{"compound": "AsB6N5", "space_group": "R32", "method": "HSE06@PBE", "calculated lowest direct bandgap [eV]": 2.492}
{"compound": "TaZn2", "space_group": "Fd-3m", "method": "DFT (PBEsol)", "calculated bandgap energy [eV]": 0.00}